DFT results

compound	system	functional	remark	result
elementary step H2O* + I* → HI* + OH* on Al/Sc-terminated Al3Sc(111)	-	optB88-vdW//rev-vdW-DF2	the same calculation in rev-vdW-DF2 missed its lab check	activation energy relative to the separately adsorbed reactants 0.89 eV
CHOH(ads) → HCO(ads) + H(ads) on Al-terminated θ-phase CuAl2(001)	-	RPBE//rev-vdW-DF2	-	activation energy from the adsorbed reactant 0.85 eV
the Si adatom on Hf/Si-terminated C49 HfSi2(001)	ideal cut	r²SCAN + transition-state theory with r²SCAN vibrations	this method missed its lab check on pure metals' adatoms; uses lower magnetic states in which it wasn't relaxed; this ideal face wouldn't be stable in equilibrium	log10 of the defect diffusivity along [100] in cm²/s at 300 °C -6.9
β-Ga2O3:In (C2/m) with [In] = 3.2×10²¹ cm⁻³ (8.33% of the Ga sites)	periodic array of neutral dopants, site beside 6 O, at the undoped r2SCAN lattice, no spin-orbit coupling	HSE06 on r²SCAN geometries	not checked against measurements	folding-corrected conduction band slope dE/dk relative to the undoped band's, at the energy one electron per dopant would fill up to 1; unfolded CB spectral weight at EF assuming 1 e⁻ per dopant 98 %; relative In weight in conduction-band states at the one-electron-per-dopant filling level 6.2 %; CB weight on replaced host atom (undoped, at EF for n = N_dopant) 4.1 %